Simulation summary

## slab model of the orthorhombic Pca21 Hf0.5Zr0.5O2 (101) surface (free-standing, 8 cation layers), P ∥ c, alternating Hf/Zr planes, 1 × (OH⁻ on the P+ face, H⁺ on the P− face) adsorbed per 37 Å²
r²SCAN+rVV10 results
remark: not checked against measurements
cation interlayer distance d_1,2, counted from the positive polar face: 1.648 Å
cation interlayer distance d_2,3, counted from the positive polar face: 1.840 Å
cation interlayer distance d_3,4, counted from the positive polar face: 1.823 Å
cation interlayer distance d_4,5, counted from the positive polar face: 1.824 Å
cation interlayer distance d_5,6, counted from the positive polar face: 1.785 Å
cation interlayer distance d_6,7, counted from the positive polar face: 1.908 Å

## polar orthorhombic (Pca21) HfO2 with Mg on 9.38% of the cation sites and compensating vacancies on 4.69% of the O sites, stress-free, one quasi-random Hf29Mg3O61 cell, single domain, axis 1 the long one and 3 along the polarization as counted from fluorite
r²SCAN results
remark: not checked against measurements
second-order elastic constant C44: 67 GPa
second-order elastic constant C55: 64 GPa
second-order elastic constant C66: 93 GPa

## AlN (wurtzite), Ge content 18.8% of cation sites, compensating cation vacancies 6.25% of cation sites, stress-free, Al36Ge9N48 SQS supercell, one configuration
HSE06 on r²SCAN+rVV10 geometries results
remark: this method missed its lab check
computed band gap (counting any defect levels): 3.82 eV

## cubic In2O3, Mg at the In position (Mg_In), In site with C2 symmetry, charge state -1, free-carrier scattering neglected, defect concentration 1 × 10²⁰ cm⁻³
PBEsol (partly with r²SCAN force constants) + T-matrix and Boltzmann transport results
remark: the same calculation in r2SCAN missed its lab check on dopants that give free carriers; the defect's scattering is probably a little low
mean defect scattering rate of 0.5 THz phonons: 0.013 ns⁻¹
mean defect scattering rate of 1 THz phonons: 0.19 ns⁻¹
mean defect scattering rate of 1.5 THz phonons: 0.90 ns⁻¹
mean defect scattering rate of 2 THz phonons: 2.8 ns⁻¹
mean defect scattering rate of 3 THz phonons: 14 ns⁻¹
mean defect scattering rate of 4 THz phonons: 42 ns⁻¹

## amorphous multicomponent oxide with In, Ga and Zn cations in a mole ratio of 3:1:1, O atom (bonded to 2 Ga and 1 Zn; 3.47 Å from the defect) at an O vacancy holding two H (charge 0; as two H on metals; the missing O was bonded to 1 In and 3 Zn; nearest metals Zn at 1.9 Å, Zn at 2.1 Å, In at 2.1 Å, Zn at 2.8 Å and Zn at 3.3 Å)
r²SCAN results
remark: not checked against measurements; a learned potential made the glass; with the core hole its sign may differ
initial-state O 1s core-level binding energy shift relative to the O average in the defect-free film: -0.31 eV
defect-induced initial-state shift in the O 1s binding energy of the same atom: -0.09 eV

## hydroxylated (101) surface of α-cristobalite SiO2, 4.9 OH nm⁻², all single silanols, reaction O-MoCl4* + AlMe3 → O-MoMeCl3* + AlMe2Cl (ligand swap with a co-reactant; following O-H* + MoCl5 → O-MoCl4* + HCl; the grafted Mo is bonded to one O of the surface), surface supercell of 1.63 nm²
HSE06-D3(BJ)//r²SCAN+rVV10 results
remark: not checked against measurements
energy of adsorption before reaction, with negative values for bound states: -0.79 eV
overall reaction energy, from separated reactants to separated products: -0.81 eV
energy of reaction from isolated reactants to adsorbed products, before any product desorbs: -1.06 eV
energy needed to release the adsorbed product into the gas phase: 0.24 eV

## Kr + In system (two neutral atoms in free space), lowest state found, impact parameter b = 0, vs. Ecm
scalar-relativistic LDA results
remark: not checked against measurements
minimum interatomic separation R_min in a collision at 1 eV: 2.388 Å
minimum interatomic separation R_min in a collision at 3 eV: 2.118 Å
minimum interatomic separation R_min in a collision at 10 eV: 1.793 Å
minimum interatomic separation R_min in a collision at 30 eV: 1.493 Å
minimum interatomic separation R_min in a collision at 100 eV: 1.175 Å
minimum interatomic separation R_min in a collision at 300 eV: 0.920 Å

## InGaZnO4 (amorphous), O atom (bonded to 2 Ga and 1 Zn; 3.03 Å from the defect) at interstitial H (charge -1; as H on metal; nearest metals Zn at 1.7 Å, Zn at 1.7 Å, In at 2.6 Å, Ga at 3.3 Å and Zn at 3.3 Å)
HSE06 on r²SCAN geometries results
remark: such values missed their lab check; a learned potential made the glass; usually not the lowest form at this charge
¹⁷O quadrupole coupling C_Q (eQV_zz/h): 4.60 MHz

## RuAl in Pm-3m, in tension along [221], other stresses relaxed
r²SCAN results
remark: run without spin, though a magnetic state lies lower at the highest stress
lateral strain ε_lat parallel to [1-10] at 1% axial extension: -0.2 %
lateral strain ε_lat parallel to [1-10] at 2.5% axial extension: -0.4 %
lateral strain ε_lat parallel to [1-10] at 5% axial extension: -0.9 %
lateral strain ε_lat parallel to [1-10] at 7.5% axial extension: -1.3 %
lateral strain ε_lat parallel to [1-10] at 10% axial extension: -1.8 %
lateral strain ε_lat parallel to [1-10] at 12.5% axial extension: -2.2 %

## amorphous In-Ga-Zn oxide (In:Ga:Zn = 4:2:3), O atom (bonded to 1 In, 2 Ga and 1 Zn at 1.93 to 2.22 Å), defect-free, quenched sample 1
r²SCAN results
remark: such values missed their lab check; a learned potential made the glass
¹⁷O quadrupole coupling C_Q (eQV_zz/h): -2.29 MHz
EFG asymmetry parameter η: 0.79

## amorphous multicomponent oxide with In, Ga and Zn cations in a mole ratio of 2:3:1, In atom (neighbours O at 2.10, 2.17, 2.23 and 2.36 Å; H at 1.80 Å; nearest metal Ga at 3.17 Å; 1.8 Å from the defect) at an O vacancy holding one H (charge 0; as H on metal; the missing O was bonded to 1 In, 1 Ga and 1 Zn; nearest metals In at 1.9 Å, Zn at 2.1 Å, Ga at 2.3 Å, In at 3.3 Å and In at 3.4 Å)
r²SCAN results
remark: not checked against measurements; a learned potential made the glass; it may ionize in a larger cell; this method's Ga and In couplings were 30 to 70% too small in two measured radicals; the isotropic part lacks core polarization; this form is never the stable one in HSE06
isotropic ¹¹⁵In HFCC: -340 MHz
weakest principal hyperfine coupling to the indium-115 nucleus: -312 MHz
middle eigenvalue of the In-115 hyperfine matrix (ordered by magnitude): -351 MHz
¹¹⁵In HFCC (largest-magnitude principal component): -358 MHz

## Cu + Lu system (two neutral atoms in free space), spin-polarized (unrestricted), lowest state found
scalar-relativistic r²SCAN results
net number of unpaired spins at a separation of 0.35 Å: 4
net number of unpaired spins at a separation of 0.4 Å: 4
net number of unpaired spins at a separation of 0.45 Å: 4
net number of unpaired spins at a separation of 0.5 Å: 4
net number of unpaired spins at a separation of 0.6 Å: 4
net number of unpaired spins at a separation of 0.7 Å: 4

## bond scission of adsorbed SiHCl3 that gives SiHCl2* and Cl* on molybdenum (111)
harmonic transition-state theory on optB88-vdW//rev-vdW-DF2 results
remark: the same calculation in rev-vdW-DF2 missed its lab check on barriers; it probably has a faster way to split; the saddle is mainly another motion than the bond's breaking
log10 of the rate constant of the forward reaction in s⁻¹ at 200 °C: 10.3
log10 of the rate constant of the forward reaction in s⁻¹ at 300 °C: 10.7
log10 of the rate constant of the forward reaction in s⁻¹ at 400 °C: 10.9
common logarithm of the rate constant of the back reaction in s⁻¹ per site, at 300 °C and unit coverages: -13.8
common logarithm of the reaction probability per molecule striking the surface from the gas at 300 °C: 0.0

## diffusion of the Cu self-interstitial along the (211) twin boundary in θ-CuAl2
RPBE results
remark: not checked against measurements
migration energy barrier in the [01-1] direction: 0.98 eV
migration barrier in the plane, perpendicular to [01-1]: 0.98 eV
minimum migration barrier over directions, relative to the bulk value: 0.38 eV
migration barrier in the easiest direction minus the bulk's, plus the segregation energy: -0.29 eV

## amorphous Si3N4 with 4.3 NH2 and 4.3 NH per nm², tetrakis(dimethylamido)hafnium adsorbed on a full inhibitor layer of butyltrihydroxysilane (bound by Si(nBu)(OH)3 + NH2* → SiC4H11O3* + NH3; 3.4 per nm²), 1.16 nm² cell
transition-state theory on ωB97M-V//r²SCAN+rVV10 results
remark: not checked against measurements; one patch of a glass that a learned potential made; the slab has a lower form; with estimated vibrations
activation energy for molecular desorption from the Arrhenius equation at 250 °C: 0.82 eV
150 °C rate constant for desorption as the intact molecule, as log10(k/s⁻¹): 9.4
250 °C rate constant for desorption as the intact molecule, as log10(k/s⁻¹): 11.2
350 °C rate constant for desorption as the intact molecule, as log10(k/s⁻¹): 12.5

## surface-bound CH3C(C)CH2 on silicon-terminated TaSi2(10-12)
rev-vdW-DF2 results
remark: the surface itself rearranges
net atoms-in-molecules (AIM) charge of the adsorbate: -1.81 e
ΔΦ upon adsorption (1 adsorbate per 1.53 nm²): -0.42 eV
maximum harmonic vibrational wavenumber of the adsorbate: 3019 cm-1